Computed values

ZrSnPt2Se8 (P1, #1) by evGW@r2SCAN -> calculated band gap 1.2 eV